Computed values

Y$_2$HgO$_4$ (C2/m) by r2SCAN meta-GGA -> ΔE(VB1–VB2) 0.04 eV
Mg$_3$HfNi$_8$ (R3m) by r2SCAN meta-GGA -> g(E$_F$) 0.76 per eV per atom